First-principles data

* Ru3 V2 Zn1 (P4/mmm, #123), [001] axis strained uniaxially by -1.6%: PET-OMAD-S (machine-learned potential) min. optical phonon freq. at Γ (imag. as negative) 115.1 cm-1
* Mo4 Pd1 Si5 (P4/mmm, #123): PET-MAD-S 1.6 (machine-learned potential) min. optical phonon freq. at Γ (imag. as negative) 56.70 cm-1
* ScKTe2 (P-421m): HSE min. optical phonon freq. at Γ (imag. as negative) -89.52 cm-1
* Al2 Nb2 Ti1 (P4/mbm, #127): HSE min. optical phonon freq. at Γ (imag. as negative) 132.0 cm-1
* As2 Lu1 Na1 O7 (C2, #5): r²SCAN min. optical phonon freq. at Γ (imag. as negative) 19.82 cm-1, average electronic part of the relative permittivity 2.957, isotropically averaged refractive index n(λ → ∞) 1.720
* Ca1 Cl4 Ge1 (C2/m, #12): rVV10 min. optical phonon freq. at Γ (imag. as negative) -50.11 cm-1
* ScRuGa (Imma): PET-OMat-S (machine-learned potential) min. optical phonon freq. at Γ (imag. as negative) 63.23 cm-1
* GaAl2As3 (C222): GFN1-xTB (tight binding) min. optical phonon freq. at Γ (imag. as negative) 55.68 cm-1
* B1 In2 Ir2 (Immm, #71), at 3 GPa: HSE min. optical phonon freq. at Γ (imag. as negative) 83.39 cm-1
* B1 Ni1 Pt2 Y1 (P4/mmm, #123): GGA-PBEsol min. optical phonon freq. at Γ (imag. as negative) -83.14 cm-1
* beta-cristobalite silica (I$\bar{4}$2d, #122), [100] axis strained uniaxially by +1%: GGA-PBEsol min. optical phonon freq. at Γ (imag. as negative) 117.7 cm-1
* Au1 Ni4 Yb1 (F$\bar{4}$3m, #216): GGA-PBEsol min. optical phonon freq. at Γ (imag. as negative) 104.9 cm-1